Simulation summary

| formula | symmetry | system | functional | result |
|---|---|---|---|---|
| hexagonal Cr3N | P6322, #182 | (11-20) slab, 11.5 Å film | r²SCAN | density of states N(E) averaged over approximately EF ± 0.2 eV 0.896 states/eV per atom |
| δ-Ni2Al3 | P-3m1, #164 | Mo atom occupying an Al lattice site (Mo_Al) (6-fold site), 1 in 18 | r²SCAN | lattice parameter a 4.031 Å; unit-cell parameter c 4.851 Å; mean dopant–neighbour distance over the 6 closest atoms 2.430 Å; relative change in mean atomic volume 1.034 % |
| tetragonal InRh2Pu2 | P4/mbm, #127 | (100) slab, 7.4 Å film | PBEsol | WF 3.16 eV |
| monoclinic ThK4O4 | C2/m, #12 | neutral Th on the K site (Th_K) (4-fold site), 27-atom cell | r²SCAN | avg. 1NN radial relaxation around the defect (+ outward, − inward) -0.384 Å; displacement d_max of the most displaced host atom 0.589 Å |